| compound | space group | method | width of the photon-energy interval showing hyperbolic behaviour [eV] | chroma | CIELAB lightness | redness (a*) | b* | minimum plasma energy over polarizations [eV] |
|---|---|---|---|---|---|---|---|---|
| Sc3VO | P4/mmm | DFT (r2SCAN) | 0.00 | 2 | 74 | 2 | 2 | 1.32 |